DFT results

TiTaCoAl3 [Amm2] | PBEsol | density of states within about 0.2 eV of the Fermi level 0.441 states/eV per atom
monoclinic GaTe [C2/m], two-dimensional structure, 1-layer | HSE06@PBE | ionization energy 5.22 eV; vs measured: GaTe (C2/m): ionisation energy = 4.95 eV